DFT results

[DFT-r2SCAN] orthorhombic La2Mg4PdPt (Amm2, no. 38), (010) slab, 4.3-Å-thick slab: computed energy band gap = 0.00 eV
[DFT-PBEsol] Ag2O3 (Fdd2), (110) surface, 8.1 Å film: computed energy band gap = 0.00 eV
[HSE12] tetragonal Ir2Si2Sr (I4/mmm, no. 139), (100) slab, 16.4-Å-thick slab: computed energy band gap = 0.00 eV
[DFT-HSE06] monoclinic Ag9Cu (C2/m, no. 12), (110) slab, 11.2-Å-thick slab: computed energy band gap = 0.00 eV